At the PBEsol level, TiNb10 in C2/m, monoclinic shows a K0 of 175 GPa.
According to mBEEF, a (100)-oriented surface of HfNb5C4 in C2/m, monoclinic (t_film = 13.2 Å) has an E_vac − EF of 4.2 eV.